## Cd₃PbS₄ (space group Pm3̄m)
DFT-LDA results
polycrystalline transverse sound velocity: 2.333 km s⁻¹
Debye temperature derived from elastic moduli: 282.5 K